Computed values

According to PET-OMAD-S (machine-learned potential), rhombohedral Mg₄Te₇O (space group R3) (remark: doubtful: the cell and its end members may not have kept one structure) has an E_mix (ref. MgO₂ and MgTe₂, both Pa3̄) of 40.29 meV per atom.
At the LDA level, KIBr2 (space group P63/mmc) shows a static relative permittivity of 5.6.
According to PBEsol, monoclinic AlY₂Cu₃O₆ (space group C2/m) (remark: doubtful) has an electron effective mass of 0.93 mₑ.
According to MVS, trigonal GaSiCN (space group P3m1) has a calculated smallest direct gap of 3.726 eV.
At the PBEsol level, Mg2YIn5O2 (space group I4/mmm) shows an average volume per atom of 22.4 Å3/atom.
At the HSE06 level, rhombohedral Zn₂Cd₂MgS₅ (space group R3m) shows a calculated smallest direct gap of 2.724 eV.
At the PBEsol level, trigonal Hf₂N₂S (space group P3̄m1) (+2.25% uniaxial deformation along [0001], cell otherwise fixed) shows a calculated energy band gap of 0.86 eV.
According to PBEsol, tetragonal TaZrLuO₆ (space group P4₂nm) has an enthalpy of formation of -3.31 eV/atom.